Computed values

Compound	Space group	Functional	Colour CIELAB (L*)	Colour CIELAB (a*)	Colour CIELAB (b*)	Colour CIELAB (C*)
Rh4Mg3B2	P2/m, #10	r2SCAN	79	-3	5	5
Ga3Pt4La2Si	P-4m2, #115	r2SCAN	75	7	1	7